Computed values

| formula | space group | functional | remark | mixing energy relative to BeHF and MgHF in the I212121 structure [meV atom⁻¹] |
|---|---|---|---|---|
| BeMgH2F2 | No. 5 | r2SCAN meta-GGA | doubtful: the cell and its end members may not have kept one structure | -8.366 |